Computed values

HSE06 hybrid DFT predicts that indium manganese zirconium sulfide (In<sub>2</sub>MnZr<sub>2</sub>S<sub>6</sub>) (C2/m, monoclinic) (remark: not the ground state) has a magnetic moment of 0.45 μB/atom.
PET-OMat-S (machine-learned potential) predicts that the (101) face of Mg<sub>2</sub>Sc<sub>2</sub>Co intermetallic (I4/mmm, tetragonal) (film thickness 12.3 Å) has a surface energy per unit area of 1.06 J m⁻².
HSE06 hybrid DFT gives the (11-20) face of cesium yttrium cadmium bromide (CsYCdBr<sub>6</sub>) (P312, trigonal) (film thickness 7.2 Å) a calculated E<sub>gap</sub> of 4.60 eV.
SevenNet-l3i5 (machine-learned potential) predicts that Ti<sub>2</sub>VFe intermetallic (P4/mmm, tetragonal) has a bulk modulus B of 164 GPa.
SG4 predicts that the (100) face of HfTi<sub>2</sub>Ga<sub>2</sub> intermetallic (P4/mbm, tetragonal) (film thickness 14.4 Å) has a near-Fermi-level density of states (DOS, window half-width ≈ 0.2 eV) of 1.167 states/eV per atom.
DFT (PBEsol) predicts that the (110) face of Sc<sub>2</sub>FeIn intermetallic (P4/mmm, tetragonal) (film thickness 4.5 Å) has a surface energy per unit area of 1.34 J m⁻².
r²SCAN+rVV10 predicts that CrMo<sub>3</sub>C<sub>2</sub>N<sub>2</sub> (P3m1, trigonal) (remark: doubtful: it includes the strain energy of another functional's geometry) has a formation energy from the elements of -0.33 eV/atom.
r²SCAN+D3(BJ)-ATM predicts that a neutral phosphorus vacancy defect (Vac<sub>P</sub>) in Sr<sub>4</sub>SbP<sub>2</sub> (I-42d, tetragonal) (28 atoms per supercell, pure elements as reference) has an E<sub>f</sub> of 0.35 eV.
DFT (PBEsol) predicts that a (100) surface slab of ScHfCu intermetallic (approx. thickness 8 Å, Ni instead of the outermost Cu) has a magnetic moment of 0.08 μB/atom.
HSE06 hybrid DFT predicts that a neutral Se vacancy (next to 4 Zn) in Be2Zn3S3Se2 (R3m) (70-atom cell) has a calculated width of the largest electronic gap close to E<sub>F</sub> of 3.489 eV and a calculated HOMO-LUMO gap of 3.489 eV.
r²SCAN+rVV10 gives a neutral tellurium self-interstitial (Te<sub>i</sub>) in silver manganese indium telluride (AgMnInTe<sub>3</sub>) (P1, triclinic) (supercell size: 36 atoms) a net spin magnetization integrated over the cell of 0.000 μ_B and a maximum local spin moment of 4.484 μ_B.
BEEF-vdW predicts that SrCa3Ag8Al8 (I4mm) has a near-Fermi-level density of states (DOS, window half-width ≈ 0.4 eV) of 0.504 states/eV per atom.
HISS gives the (010) face of Gd<sub>2</sub>Si<sub>2</sub>O<sub>7</sub> (P2<sub>1</sub>/c, monoclinic) (film thickness 5.5 Å) a calculated E<sub>gap</sub> of 5.91 eV.
TASK predicts that ZnGa<sub>2</sub>Se<sub>3</sub>Te (C2, monoclinic) has a m<sub>e</sub>* of 0.23 m_e.
r2SCAN meta-GGA gives lead tin sulfide (Pb<sub>5</sub>SnS<sub>6</sub>) (P2/m, monoclinic) a calculated E<sub>gap</sub> of 0.31 eV.
r2SCAN meta-GGA gives Pd substituting for Co in Co2Al3Si (Fd-3m) (1 in 8) a lattice constant a of 10.71 Å, a ⟨d<sub>NN</sub>⟩ (dopant site, 12-fold coordination) of 2.616 Å and a relative variation of the volume per atom of 2.563 %.
AM05 gives the (101) surface of V5MoMn4 (P4/mmm) (11.3 Å film) (remark: doubtful: it includes the strain energy of another functional's geometry) a surface energy per unit area of 3.78 J m⁻².
PBEsol+DMFT predicts that L21 NbCo<sub>2</sub>Al has a maximum PM-phase persistent d-shell moment of 0.541 μ_B and a maximum equal-time d-shell moment of 1.706 μ_B.
DFT (PBEsol) predicts that a neutral platinum vacancy defect (Vac<sub>Pt</sub>) (site 1 of 2) in MoPt<sub>3</sub> intermetallic (I4/mmm, tetragonal) (supercell size: 36 atoms) has a near-Fermi-level density of states (DOS, window half-width ≈ 0.4 eV) of 0.796 states/eV per atom.
r2SCAN meta-GGA predicts that manganese cobalt germanide (Mn<sub>2</sub>CoGe) (F-43m, cubic) (remark: doubtful: a reported test of magnetic order or of stability may not show what is said of it) has a maximum local spin moment of 3.778 μ_B.
MS0 predicts that TaNb<sub>7</sub> intermetallic (I4/mmm, tetragonal) has a near-Fermi-level density of states (DOS, window half-width ≈ 0.4 eV) of 1.405 states/eV per atom.
PBEsol+DMFT predicts that the (001) face of scandium iron telluride (Sc<sub>4</sub>FeTe) (C2/c, monoclinic) (film thickness 7.6 Å) has a maximum PM-phase persistent d-shell moment of 0.151 μ_B, a maximum equal-time d-shell moment of 1.764 μ_B and a quasiparticle mass renormalisation of 1.034.
HSE06 hybrid DFT gives a neutral F interstitial in VNb4O12 (P1) (34-atom cell) a calculated HOMO-LUMO gap of 2.423 eV, a net spin magnetization integrated over the cell of 1 μ_B and a maximum local spin moment of 0.818 μ_B.
HSE06 hybrid DFT predicts that the (10-11) face of scandium chromium germanide (ScCr<sub>6</sub>Ge<sub>6</sub>) (P6/mmm, hexagonal) (film thickness 11.5 Å) (remark: doubtful: the cells may be in different spin or electronic states, so their differences needn't come from the stated change) has an electron work function of 4.68 eV.